First-principles data

## InGaZnO4 with an amorphous structure, O atom (bonded to 1 In and 2 Ga; 2.91 Å from the defect) at an O vacancy (charge 0; the missing O was bonded to 2 In and 1 Ga; nearest metals Ga at 1.7 Å, In at 1.9 Å, In at 2.7 Å, In at 3.5 Å and In at 3.6 Å)
r2SCAN results
remark: such values missed their lab check; a learned potential made the glass
oxygen-17 quadrupolar coupling C_Q: 4.72 MHz
asymmetry ηQ of the quadrupole coupling tensor: 0.12

## bare, unpassivated (110) RuAl, C atom (bonded to 3 H and Zn; one of 2 alike) of intact adsorbed ZnMe2, coverage 1.00 per nm²
PBEsol ΔSCF on r2SCAN+rVV10 geometries results
remark: not checked against measurements; at best metastable, as a reacted form is lower
core-level C 1s binding-energy shift (relative to C bonded to 3 H and Zn in gaseous ZnMe2, after adding the adsorbate-free surface's work function): -1.51 eV

## clean (111) surface of rhodium, F atom (bonded to 3 Rh of the surface; one of 2 alike) of reacted NF3 (split into N (on Rh) and 3 × F (on Rh)), coverage 1.01 per nm²
PBEsol ΔSCF on r2SCAN+rVV10 geometries results
remark: its lab check passed, but had no case like this; other products may be lower
F 1s binding energy (referenced to the Fermi level, calibrated to one measured line): 682.79 eV

## Cu in Fm-3m, free-standing 1.24 nm thick (111) film, 6 atomic layers, 300 K, current along [1-21]
PBEsol on rescaled r2SCAN geometries results
remark: not checked against measurements
ballistic conductance per width G/W at -0.2 eV relative to the Fermi level: 17.6 G₀/nm
ballistic conductance per width G/W at -0.1 eV relative to the Fermi level: 17.9 G₀/nm
ballistic conductance per width G/W at +0.1 eV relative to the Fermi level: 18.4 G₀/nm
ballistic conductance per width G/W at +0.2 eV relative to the Fermi level: 18.6 G₀/nm

## NH3 on partially silylated alpha-cristobalite SiO2(101) with 2.4 OSiMe3 and 2.4 OH per nm², coverage 0.61 per nm², intact
rev-vdW-DF2//r2SCAN+rVV10 results
remark: not checked against measurements; one of several forms of this termination
adsorption energy E_ads (negative = exothermic): -0.72 eV

## trigonal Te in P3121, interstitial Ta
DD-RSH-CAM results
remark: an unsure finite-size correction; a lower state may be missing; spin-orbit coupling matters here, and is left out; less sure for a partly filled d or f shell; a charge may not be stable; this method missed its lab check
acceptor ionization energy (0/-): 0.38 eV
(0/-) CTL below the CBM: 0.06 eV

## 4H-SiC in P6_3mc, pair made of a C vacancy and an As-on-Si substitution, 4H polytype, charge +2, spin 1/2, on the hexagonal site of C and the hexagonal site of Si, about C3v symmetry, nucleus: Si with 4 C at 1.87 to 1.93 Å, 5.33 Å from the atom with the most spin, mean of 6 alike
PBEsol on HSE06 geometries results
N↑ − N↓ in the atom's Voronoi cell: 0.003 electrons

## polar o-phase (Pca21) Hf0.5Zr0.5O2 (100) film with 4 layers of metal ions and vacuum on both sides, polar axis c, Hf and Zr in alternate planes, with 2 H2O taken up on each face per 26 Å² cell
one-shot HSE06 on r2SCAN+rVV10 orbitals and geometries results
remark: this method missed its lab check; sensitive to the arrangement of H; the k-mesh can miss a band edge
IP (bulk VBM, P⁺ surface): 6.82 eV
bulk-based ionization potential (IP) of the negative polar face: 7.13 eV